First-principles data

Compound & Symmetry & System & Functional & Remark & Result \\
\hline
SiO2 on (001) silicon (model 3) & - & Si atom (bonded to 1 H at 1.48 Å and 3 Si at 2.34 to 2.35 Å; bonded to the added H; 5.0 Å into the Si from the interface) at a Si vacancy with added 4 H (charge 0; 3.4 Å into the Si from the interface) in a stack & HSE06 ΔSCF & atoms' shifts narrowly missed their lab check; one small model of the interface; the frozen core made Si's shifts 12% too large in test molecules & Si 2p binding energy shift with respect to the average in the interior of defect-free silicon -0.05 eV \\
gaseous AlF3(OMe2) & - & name: (dimethyl ether)trifluoroaluminium & binary-encounter-Bethe (BEB) theory on G0W0 levels//ωB97X-D3(BJ) & not checked against measurements & electron energy at which the ionization cross section peaks 97 eV \\
gaseous ZrClI & - & name: chloroiodozirconium & G0W0@ωB97X-D3(BJ)//ωB97X-D3(BJ) & not checked against measurements & binding energy of occupied level 7, counted from the highest, with levels of like energy grouped 20.6 eV; binding energy of occupied level 8, counted from the highest, with levels of like energy grouped 24.3 eV; binding energy of occupied level 9, counted from the highest, with levels of like energy grouped 37.0 eV; binding energy of occupied level 10, counted from the highest, with levels of like energy grouped 38.2 eV \\
a-Al2O3/β-Ga2O3(-201) & - & Al atom (bonded to 2 F at 1.78 to 1.92 Å and 3 O at 1.78 to 1.83 Å; bonded to the added F; 0.6 Å into the amorphous Al2O3 from the interface) at an O vacancy with added 2 F (charge 0; 0.9 Å into the amorphous Al2O3 from the interface) in a stack & r²SCAN ΔSCF on HSE06 geometries & atoms' shifts narrowly missed their lab check; one small model of the interface; the glass has partly ordered; the frozen core made Al's shifts 12% off in test molecules & change in the same atom's Al 2p binding energy on introducing the defect 0.47 eV \\
amorphous indium gallium zinc oxide with an atomic ratio of In:Ga:Zn = 1:3:6 & - & O atom (neighbours Ga at 1.85 Å (which has 4 O), Zn at 2.01 Å (3 O), Zn at 2.07 Å (5 O), Ga at 2.13 Å (5 O); 2.76 Å from the defect) at an O vacancy (charge 0; the missing O was bonded to 1 Ga and 3 Zn; nearest metals Zn at 1.7 Å, Zn at 1.7 Å, Zn at 1.9 Å, Ga at 2.1 Å and Ga at 3.3 Å), spectral broadening 1 eV, measured ZnO peak used as the energy calibration standard & r²SCAN with half a core hole & such values missed their lab check; a learned potential made the glass & O K-edge absorption onset at a cross section of 0.25 Mb 532.06 eV; normalized first moment of the O K-edge XAS spectrum over 528–548 eV 538.95 eV; E_peak (O K-edge XAS, peak 1 of 3) 534.2 eV; O K-edge XAS peak position (peak 2 of 3) 539.9 eV; photon energy at the 3rd of 3 O K-edge absorption maxima 546.2 eV \\
SiO2/4H-SiC(11-20) interface & - & Si atom (bonded to 3 C at 1.90 to 1.96 Å and 1 Si at 2.52 Å; 2.2 Å from the defect's centre; 0.6 Å into the 4H-SiC from the interface) at an O vacancy with added H (charge -1; 0.8 Å into the amorphous SiO2 from the interface) in a stack & r²SCAN ΔSCF on HSE06 geometries & atoms' shifts narrowly missed their lab check; one small model of the interface; its carriers may lie in a trap of the stack's own; the passivant doesn't stay bonded at the defect; the frozen core made Si's shifts 12% too large in test molecules & change in the same atom's Si 2p binding energy on introducing the defect -1.17 eV \\
clean Ir(111) surface & - & band of the rock of CH3 bonded to Si (mixed with the antisymmetric Si-C stretch of CH3 bonded to Si; the 2nd highest in wavenumber of 3 such; 2 modes per cell) at the reacting site after the step SiMe3* → SiMe2* + Me* (earlier: SiMe3(NMe2) dissociates at its bond to NMe2), simulation cell of 1.0 nm² & r²SCAN+rVV10 & not checked against measurements; the product may have lower forms & IR band intensity per simulation cell (electric field along the surface normal) 0.1 km/mol \\
Ge on Ga's site near the interface of amorphous Al2O3 on amorphous InGa3Zn2O8 & - & 0.6 Å into the amorphous InGa3Zn2O8 from interface 1, at a site bonded to 4 O & HSE06 & one site in one model; one charge is only metastable; the glass itself may hold the carrier; this method missed its lab check; includes rebonding & ΔQ = (Σ m_i ΔR_i²)^½ between charge states +1 and -1 12.9 amu^½ Å \\
gaseous Ti(OMe)4(NHMe2) & - & name: (dimethylamine)tetramethoxotitanium & ωB97M-V without VV10//ωB97X-D3(BJ) & - & net dipole moment 1.77 D \\
a-Ga2O3 with interstitial F & - & site-averaged value & HSE06 & a learned potential made the glass; not checked against measurements; a lower hop is often missed; one hop doesn't show how mobile it is & lowest barrier to a single site-to-site hop of F, q = -1 0.98 eV \\
Ta2N & P-31m & V on Ta's site & RPBE on r²SCAN geometries & not checked against measurements & V impurity formation energy, referenced to bulk V and bulk Ta 0.17 eV \\
zincblende gallium(III) arsenide & F-43m, #216 & (As(Ga)–N(As)) defect complex, 0 charge state, C_3v configuration & r²SCAN & - & ⟨d(N–Ga)⟩ (defect N, 3 neighbors, 64-site cell, 1 k-point) 1.929 angstrom; total spin magnetic moment 0 μ_B \\